DFT results

An H atom (neighbours In at 1.78 Å (which has 3 O); nearest O at 2.73 and 2.77 Å) at an O vacancy holding one H (charge 0; as H on metal; the missing O was bonded to 4 In; nearest metals In at 2.1 Å, In at 2.2 Å, In at 2.6 Å, In at 2.7 Å and Ga at 3.6 Å) in low-density amorphous InGaZnO4 (5.53 g/cm³) was studied in r²SCAN (remark: not checked against measurements; a learned potential made the glass; this form is never the stable one in HSE06), where its Fermi contact term of the ¹H hyperfine interaction equals 70.2 MHz, its ¹H hyperfine coupling tensor principal component (smallest in magnitude) equals 68.8 MHz, its middle eigenvalue of the ¹H hyperfine matrix (ordered by magnitude) equals 69.7 MHz and its ¹H hyperfine interaction along the principal axis of strongest coupling equals 72.1 MHz.